Calculated properties

crystal; space group; system; functional; remark; result
amorphous Al2O3 surface bearing 7.2 OH groups per nm²; -; "reaction EtOH → OEt* + H* (by O-H scission; EtOH = ethanol), 1.11 nm² cell"; rev-vdW-DF2//r2SCAN+rVV10; "not checked against measurements; one patch of a glass that a learned potential made; the product is barely a minimum; the slab has a lower form"; reaction energy (from the separated reactants to the adsorbed products) -0.52 eV
pristine molybdenum (110) substrate; -; "surface Mo atom (bonded to 10 Mo, and to N and Sn of the adsorbate; 0.2 Å above the adsorbate-free surface's top heavy atom; one of 3 alike) beside reacted Sn(NMe2)4 (split into C4H12N2Sn (on Mo) and 2 × C2H6N (on Mo)), coverage 0.89 per nm²"; r2SCAN ΔSCF on r2SCAN+rVV10 geometries; "its lab check passed, but had no case like this; other products may be lower"; "core-level Mo 3d5/2 binding energy (from the Fermi level, calibrated to one measured line) 227.78 eV; core-level Mo 3d5/2 binding-energy shift (relative to the substrate's own line) -0.11 eV; initial-state part of the Mo 3d5/2 shift (relative to the substrate's own line) 0.00 eV; final-state (screening) part of the Mo 3d5/2 shift (relative to the substrate's own line) -0.11 eV"
a-In–Ga–Zn–O with cation ratio In:Ga:Zn = 2:2:1; -; "In atom (bonded to 7 O; to 6 O without the defect; 2.89 Å from the defect) at interstitial H (charge -1; as a hydroxyl; nearest metals Ga at 2.7 Å, Zn at 2.7 Å, In at 2.9 Å, In at 2.9 Å and In at 3.1 Å)"; r²SCAN; "such values missed their lab check, which had only other elements; a learned potential made the glass; metals trap two of the electrons, and in HSE06 such forms are almost never as stable as charge +1"; "quadrupole coupling C_Q of ¹¹⁵In -138 MHz; field-gradient asymmetry η 0.26"
wz-Al0.67Sc0.33N with a cation-site Y concentration of 2.08%; -; stress-free, one quasi-random Al31Sc16YN48 cell; LDA; not checked against measurements; "lattice constant a 3.262 Å; lattice constant c 4.920 Å"
Br-doped SnO2 (P42/mnm, 2.08% of O sites substituted, 1.1×10²¹ cm⁻³); -; periodic array of neutral dopants, at the undoped r2SCAN lattice, site symmetry m, no spin-orbit coupling; TASK on r2SCAN geometries; "not checked against measurements; another form is close in energy, and other methods may prefer it"; number of free electrons per dopant 1
N on O's site in amorphous In-Ga-Zn oxide (In:Ga:Zn = 1:3:2); -; charge 0, with N bonded to Ga at 1.85 Å, Ga at 1.87 Å, Zn at 1.96 Å; r²SCAN; a learned potential made the glass; Bader charge of that N -1.19 e
CaF2 (calcium fluoride); Fm-3m; fluorite-type structure, in shear on (111) along [11-2], other stresses relaxed; GGA-PBEsol; past the first instability in r2SCAN; "true shear stress (at 17.5% shear strain) 7.65 GPa; true shear stress (at 21% shear strain) 8.51 GPa; true shear stress (at 23.2% shear strain) 8.73 GPa; true shear stress (at 24.5% shear strain) 8.71 GPa; true shear stress (at 25.4% shear strain) 8.51 GPa; true shear stress (at 26.2% shear strain) 8.24 GPa"
C2H2* + O* → CHC* + OH* on Ni(111); -; -; rev-vdW-DF2; this method missed its lab check; activation barrier from the separately adsorbed reactants 1.58 eV
an NbOI2-type monolayer of NbOI2; -; at +2% strain along the metal-oxygen chain axis with the other axis held, relaxed from a polar start; r2SCAN+rVV10; not checked against measurements; "shortest Nb-O distance (Nb with 6 neighbors) 1.80 Å; longest Nb-O distance (Nb with 6 neighbors) 2.17 Å; shortest Nb-I distance (Nb with 6 neighbors) 2.78 Å; longest Nb-I distance (Nb with 6 neighbors) 2.89 Å"
ZrO2 in the tetragonal P42/nmc phase with 6.25% titanium substitution on the cation sublattice; -; stress-free, one quasi-random Zr30Ti2O64 cell; r²SCAN; "the same calculation in r2SCAN+rVV10 missed its lab check; the cell is held, and may deform if free"; "mean static permittivity (at fixed strain) 54.9; lowest principal static permittivity (at fixed strain) 18.7; middle principal static permittivity (at fixed strain) 70.9; highest principal static permittivity (at fixed strain) 75.3"
aqueous [MoO2(C6H5O3)(OH)(H2O)] complex; -; "distorted octahedral, singlet, ligand bound by 1 carbonyl O and 1 phenolic O; ligand, in any protonation state: maltolate"; B3LYP-D4/C-PCM with no outer waters; -; highest harmonic wavenumber 3828 cm-1
gas-phase silylation Sc(MeCp)3 + SiH4 → Sc(MeCp)2(SiH3) + MeCpH; -; MeCpH: 1-methylcyclopentadiene; PBE0-D3(BJ)//ωB97X-D3(BJ); not checked against measurements; reaction enthalpy at 298 K 80.1 kJ/mol
IrF6* + Si* → IrF5* + SiF* on Ir(111); -; -; optB88-vdW//rev-vdW-DF2; the same calculation in rev-vdW-DF2 missed its lab check; activation barrier from the separately adsorbed reactants 0.38 eV
Cu (copper); Fm-3m; free-standing 1.86 nm thick (111) film, 9 atomic layers, with 9 N atoms/nm² adsorbed in an ordered layer on the top face, 300 K, current along [1-21]; RPBE on rescaled r2SCAN geometries; not checked against measurements; "ballistic conductance per width 20.3 G₀/nm; ballistic conductance per cross-sectional area 0.823 ×10¹⁵ S/m²; ratio to the bulk's ballistic conductance per area 0.767; ratio to the bulk's conductivity (at the same constant relaxation time) 0.532; ratio to the clean film's ballistic conductance (along the same crystal direction) 0.784"
conversion of aqueous [Co(H2O)6]²⁺ to [Co(CN)(H2O)5]⁺ by uptake of CN⁻ and loss of H2O; -; ligand, in any protonation state: cyanide; r2SCAN-D4/SMD//B3LYP-D4 with 12 explicit outer waters; "the same calculation in ωB97M-V/SMD missed its lab check; the method's mean absolute error on like measurements is 1.9 log units"; log10 of the binding constant at 25 °C 10.0
wz-GaN with a cation-site B concentration of 16.7%; -; (0001) film at +3% biaxial strain, one quasi-random Ga40B8N48 cell, lowest unconstrained path found for polarization reversal in 48 formula units; HSE06 on r2SCAN+rVV10 geometries; -; theoretical band gap (at the transition state) 2.46 eV